Task: estimate the DFT (PBEsol) result for Mo5Cr2 [Fmmm, orthorhombic] (-1% biaxial strain in the (001) plane).
Answer: mean density of states in a window of roughly ±0.2 eV centred on EF 0.730 states/eV per atom, E_strained − E_unstrained 4.064 meV atom⁻¹ and average in-plane stress (tensile positive) -4.474 GPa